According to transition-state theory on rev-vdW-DF2//r²SCAN+rVV10, the reaction O-H* + Ru(EtCp)2 → O-Ru(EtCp)* + EtCpH (Ru(EtCp)2 = bis(ethylcyclopentadienyl)ruthenium) at a full inhibitor layer of (3-aminopropyl)triethoxysilane (bound by APTES + H* → SiC7H18NO2* + C2H6O; 1.4 per nm²), less one molecule per cell, on OH-terminated amorphous SiO2 (4.1 OH nm⁻²) (surface cell area 1.45 nm², p = 10 Pa) (remark: not checked against measurements; one patch of a glass that a learned potential made; the slab has a lower form; with estimated vibrations) has a common logarithm of k_des in s⁻¹ for the volatile product at 250 °C of 7.4 and a log10 of the probability of reaction per gas-surface collision at 250 °C of -20.4.

At the r²SCAN+rVV10 level, the reaction HfCp2Me2 → C12H15Hf* + H* (by C-H scission; HfCp2Me2 = bis(cyclopentadienyl)dimethylhafnium) at a full inhibitor layer of aniline (bound by aniline → C6H6N* + ½ H2; 1.9 per nm²) on bare Ru(0001) surface (1.57 nm² periodic slab model) (remark: not checked against measurements) shows a ΔE‡ relative to the separated reactants of -0.55 eV, an activation barrier from the adsorbed state of 0.39 eV, a transition-state energy difference between the inhibited and uninhibited surfaces (inhibited − uninhibited, each at its best site) of 0.84 eV and a reaction energy to the adsorbed products, relative to the separated reactants of -1.32 eV.

According to RPBE//r²SCAN+rVV10, H2 adsorbed on a full inhibitor layer of benzenethiol (bound by PhSH → C6H5S* + ½ H2; 2.8 per nm²) on clean TiN (100) facet (1.78 nm² periodic slab model) (remark: r2SCAN+rVV10 missed its lab check on layers' densities and losses) has a molecular adsorption energy (negative if bound) of 0.08 eV.

According to rev-vdW-DF2//r²SCAN+rVV10, tetrakis(dimethylamido)hafnium adsorbed on a full inhibitor layer of 1,3-diisopropylimidazol-2-ylidene (bound by IiPr → IiPr*; 1.3 per nm²) on bare Cu(111) (1.48 nm² cell) (remark: not checked against measurements) has a molecular adsorption energy (negative if bound) of -0.73 eV.

At the transition-state theory on optB88-vdW//r²SCAN+rVV10 level, the reaction [C5H14NSi]* + Si(OH)(OtBu)3 → OH* + [C5H14NSi]Si(OtBu)3* (Si(OH)(OtBu)3 = tris(tert-butoxy)(hydroxy)silane) at a full inhibitor layer of (dimethylamino)trimethylsilane (bound by SiMe3(NMe2) → SiC5H14N* + ½ H2; 2.0 per nm²), less one molecule per cell, on bare W(110) surface (surface cell area 1.48 nm², p = 10 Pa) (remark: not checked against measurements; from a constrained structure, not a true saddle; the final products' energy is unknown; with estimated vibrations) shows a common logarithm of the net per-site reaction rate in s⁻¹ at 150 °C, competition from other reactions ignored of -32.4, a common logarithm of the net per-site reaction rate in s⁻¹ at 250 °C, competition from other reactions ignored of -24.6 and a common logarithm of the net per-site reaction rate in s⁻¹ at 350 °C, competition from other reactions ignored of -21.2.

At the optB88-vdW//r²SCAN+rVV10 level, the reaction C3H9Si* + H2O → C3H10OSi + H* at a full inhibitor layer of (dimethylamino)trimethylsilane (bound by SiMe3(NMe2) + H* → SiC3H9* + C2H7N; 2.5 per nm²) on disordered RuO2 layer on Ru(0001), with 3.8 OH per nm² (a model of ruthenium's native oxide) (1.57 nm² cell) (remark: r2SCAN+rVV10 missed its lab check on layers' densities and losses; a higher saddle may lie on the way; a lower path may exist; its electronic state is in doubt; one patch of a glass that a learned potential made) shows an activation barrier from the adsorbed state of 1.94 eV and a ΔE‡ relative to the separated reactants of 1.16 eV.

According to optB88-vdW//r²SCAN+rVV10, the reaction O-H* + MoO2Cl2 → O-MoO2Cl* + HCl at a full inhibitor layer of aniline (bound by aniline + NH2* → C6H6N* + NH3; 3.8 per nm²), less one molecule per cell, on aminated monoclinic HfO2(001), with 3.8 bridging NH2 and 3.8 bridging OH per nm² (1.06 nm² cell) (remark: not checked against measurements; from a constrained structure, not a true saddle; the slab has a lower form; the true top may be higher) has a ΔE‡ relative to the separated reactants of -0.21 eV, an activation barrier from the adsorbed state of 1.18 eV and a transition-state energy difference between the inhibited and uninhibited surfaces (inhibited − uninhibited, each at its best site) of 0.49 eV.

According to HSE06-D3(BJ)//r²SCAN+rVV10, MoO2Cl2 adsorbed on a full inhibitor layer of (dimethylamino)dimethyl(3,3,3-trifluoropropyl)silane (bound by SiMe2(C2H4CF3)(NMe2) + H* → SiC5H10F3* + C2H7N; 1.8 per nm²) on OH-terminated amorphous Al2O3 (7.2 OH nm⁻²) (1.11 nm² periodic slab model) (remark: not checked against measurements; one patch of a glass that a learned potential made; the slab has a lower form) has a molecular adsorption energy (negative if bound) of -0.50 eV.

According to transition-state theory on r²SCAN+rVV10, dimethylbis(methylcyclopentadienyl)hafnium adsorbed on a-MoO3 surface (4.1 OH nm⁻²) representing the native oxide of molybdenum (1.46 nm² periodic slab model) (remark: not checked against measurements; one patch of a glass that a learned potential made) has an Arrhenius parameter Ea of molecular desorption at 250 °C of 0.88 eV, a base-10 logarithm of the Arrhenius A factor for non-dissociative desorption in s⁻¹ at 250 °C of 17.6, a log10 of the rate constant for non-dissociative desorption in s⁻¹ at 150 °C of 7.1, a log10 of the rate constant for non-dissociative desorption in s⁻¹ at 250 °C of 9.1, a log10 of the rate constant for non-dissociative desorption in s⁻¹ at 350 °C of 10.5 and a log10 of the rate constant for non-dissociative desorption in s⁻¹ at 450 °C of 11.4.

At the optB88-vdW//r²SCAN+rVV10 level, the reaction HfCp2Cl2 → Hf(C5H5)2Cl* + Cl* (HfCp2Cl2 = dichlorobis(cyclopentadienyl)hafnium) on clean c-TaN(100), distorted (1.54 nm² periodic slab model) (remark: not checked against measurements; a structure isn't fully relaxed; its electronic state is in doubt; the ideal slab's distortion is peculiar to this cell) shows a reaction energy to the adsorbed products, relative to the separated reactants of -2.57 eV.

At the transition-state theory on HSE06-D3(BJ)//r²SCAN+rVV10 level, tetrakis(dimethylamido)hafnium adsorbed on a full inhibitor layer of pinacolborane (bound by HBpin + H* → BC6H12O2* + H2; 1.7 per nm²), less one molecule per cell, on amorphous Si3N4 with 4.3×10¹⁴ cm⁻² NH2 and 4.3×10¹⁴ cm⁻² NH (1.16 nm² periodic slab model) (remark: not checked against measurements; crowded by its periodic images; one patch of a glass that a learned potential made; the slab has a lower form; with estimated vibrations) shows an Arrhenius parameter Ea of molecular desorption at 250 °C of 1.25 eV, a log10 of the rate constant for non-dissociative desorption in s⁻¹ at 150 °C of 9.9 and a log10 of the rate constant for non-dissociative desorption in s⁻¹ at 250 °C of 12.7.

According to rev-vdW-DF2//r²SCAN+rVV10, the reaction MoOF3* + H2 → MoHOF2* + HF on amorphous WO3 with 4.1 OH/nm² (native-oxide model for W) after O-H* + MoOF4 → O-MoOF3* + HF (1.46 nm² periodic slab model) (remark: not checked against measurements; one patch of a glass that a learned potential made; the precursor's own reaction is doubtful) has an activation barrier from the adsorbed state of 1.44 eV, a ΔE‡ relative to the separated reactants of 1.27 eV, a reaction energy to the adsorbed products, relative to the separated reactants of 1.10 eV, a net reaction energy with reactants and products at infinite separation of 1.55 eV, an energy of the separated products relative to the separated reactants, with surface annealing of 1.26 eV and a gaseous product desorption energy of 0.45 eV.

According to transition-state theory on rev-vdW-DF2//r²SCAN+rVV10, the reaction 2 SiC4H11O3* → Si2C4H13O6* + C4H9* at a full inhibitor layer of butyltrihydroxysilane (bound by Si(nBu)(OH)3 → SiC4H11O3* + ½ H2; 5.2 per nm²) on bare Mo(110) surface (1.54 nm² periodic slab model) (remark: r2SCAN+rVV10 missed its lab check on layers' densities and losses; from a constrained structure, not a true saddle; the products may lie far above their lowest places; with estimated vibrations) has a log10 of the backward rate constant (s⁻¹) at 250 °C of 9.8.

At the transition-state theory on ωB97M-V//r²SCAN+rVV10 level, the reaction Ru(dmbd)(CO)3 → Ru(dmbd)(CO)2* + CO (Ru(dmbd)(CO)3 = tricarbonyl(2,3-dimethylbutadiene)ruthenium) on Si(100)-(2×1):NH2,H (one pair per dimer, NH2 confined to one side of the dimer row) (surface cell area 1.18 nm², p = 10 Pa) (remark: r2SCAN+rVV10 missed its lab check on sticking probabilities) shows a common logarithm of the net per-site reaction rate in s⁻¹ at 150 °C, competition from other reactions ignored of -12.8, a common logarithm of the net per-site reaction rate in s⁻¹ at 250 °C, competition from other reactions ignored of -10.5, a common logarithm of the net per-site reaction rate in s⁻¹ at 350 °C, competition from other reactions ignored of -8.9 and a common logarithm of the net per-site reaction rate in s⁻¹ at 450 °C, competition from other reactions ignored of -7.8.